Computed values

r²SCAN gives CaZrGeO5 (space group C2/c) (+1.6% biaxial strain in the (001) plane, other dimensions held) (remark: without LO-TO splitting) a highest optical phonon frequency at Γ of 841 cm^-1.